Computed values

## (011̄5) Mo2 Nb1 Ti2 surface (R3̄m, rhombohedral)
DFT-r2SCAN results
work function: 4.5 eV

## Cu2SnSe2S (Cmc21), (010) surface
DFT-r2SCAN results
work function: 5.1 eV

## (101) MAB phase Mn₂AlB₂ surface
DFT-r2SCAN results
work function: 4.8 eV

## (114) B4 Ta2 Zr1 surface (Immm, orthorhombic)
DFT-r2SCAN results
work function: 3.8 eV

## (131) Sb5 Te1 Y6 surface (C2/m, monoclinic)
r²SCAN+rVV10 results
work function: 3.7 eV

## (100) Mg3 Rh1 Sn1 surface (Cmcm, orthorhombic)
DFT-PBEsol results
work function: 4.0 eV

## (010) Ag1 Au5 surface (C2/m, monoclinic)
DFT-r2SCAN results
work function: 4.8 eV

## Zr4PdCd (P4/mmm), (110) surface
DFT-r2SCAN results
work function: 3.8 eV

## (031) Si4 V3 Zr2 surface (Pnma, orthorhombic)
DFT-r2SCAN results
work function: 4.4 eV

## (0001) Al5 Sr3 surface (P6₃/mmc, hexagonal)
DFT-r2SCAN results
work function: 2.8 eV

## Mg6GaGe2 (Immm), (110) surface
DFT-r2SCAN results
work function: 3.6 eV

## (111̄) Ba9 Nb10 O30 surface (P1̄, triclinic)
DFT-r2SCAN results
work function: 2.4 eV

## Pd5Te (C2/m), (023) surface
DFT-r2SCAN results
work function: 4.9 eV

## SmMn2Si2 (I4/mmm), (105) surface
DFT-r2SCAN results
work function: 3.5 eV

## (112) Mg2 Pt1 Y1 surface (Cmcm, orthorhombic)
DFT-r2SCAN results
work function: 3.7 eV

## CuMgO2 (Cmme), (201) surface
r²SCAN+rVV10 results
work function: 4.4 eV